{"formula": "tetragonal Ir3ThKSi2B", "sg": "P4/nmm", "xc": "r2SCAN+rVV10", "net magnetic moment μ [μ_B/atom]": 0.00}
{"formula": "LaNi2Ir3", "sg": "Amm2", "xc": "r²SCAN", "net magnetic moment μ [μ_B/atom]": 0.00}